First-principles data

| Compound | Symmetry | Theory | Result |
|---|---|---|---|
| MgGa6Al | P4/mmm | PET-MAD-S 1.6 (machine-learned potential) | formation enthalpy 0.05 eV atom⁻¹ |
| MoPt3 | P6_3/mmc | DFT-PBEsol | bulk modulus B0 297 GPa |